First-principles data

According to r2SCAN, CaCo2O4 (space group Pnma) has a maximum atom-resolved spin moment of 0.000 μB.
At the PBEsol level, TaWRu2Co2 (space group Imm2, No. 44) (remark: doubtful) shows a maximum atom-resolved spin moment of 0.263 μB.